Calculated properties

crystal & space group & method & Mn-site bond length averaged over the 12 nearest neighbours [Å] \\
\hline
monoclinic MnCrIr$_2$ & P2/m, no. 10 & PBEsol & 2.588 \\
monoclinic Co$_2$MnNi$_6$ & C2/m, no. 12 & r²SCAN & 2.510 \\